Simulation summary

rev-vdW-DF2 predicts that Cd4SnSe5 (I4/mmm) has an electronic density of states near the Fermi level (within about 0.2 eV) of 0.190 states/eV per atom. WC predicts that Sr2PtCu3 (R-3m) has an electronic density of states near the Fermi level (within about 0.2 eV) of 0.517 states/eV per atom. DFT-PBEsol predicts that MgTi4SnC2 (P-6m2) has an electronic density of states near the Fermi level (within about 0.2 eV) of 0.517 states/eV per atom, a G_VRH of 72.72 GPa, a Hill-averaged Young's modulus of 181.6 GPa, an elastic stiffness constant C11 of 264.3 GPa, an elastic stiffness constant C12 of 76.37 GPa and an elastic stiffness constant C13 of 47.80 GPa. DFT-r2SCAN predicts that VTiSiC3 (P3m1) (at 3 GPa) has an electronic density of states near the Fermi level (within about 0.2 eV) of 0.394 states/eV per atom. DFT-PBEsol gives W6GeSi2 (P-62m) (on the lattice of Ti6GeSi2) an electronic density of states near the Fermi level (within about 0.2 eV) of 0.645 states/eV per atom. DFT-PBEsol gives Rb2AgF5 (P4/mmm) an electronic density of states near the Fermi level (within about 0.2 eV) of 0.680 states/eV per atom, a G_VRH of 6.96 GPa, a Hill-averaged Young's modulus of 18.61 GPa, an elastic stiffness constant C11 of 30.75 GPa, an elastic stiffness constant C12 of 5.29 GPa and an elastic stiffness constant C13 of 15.62 GPa. DFT-r2SCAN predicts that NbPtAl2 (P4/mmm) (+0.75% uniaxial strain along [001]) has an electronic density of states near the Fermi level (within about 0.2 eV) of 0.442 states/eV per atom, an average Fermi velocity of 4.563 10⁵ m/s, a total energy per atom referenced to zero strain of 0.096 meV per atom and a σ (uniaxial, tension positive) of 0.097 GPa. LAK gives Nb4N5 (I4/m) (+1.6% biaxial strain in the (001) plane) an electronic density of states near the Fermi level (within about 0.2 eV) of 0.239 states/eV per atom.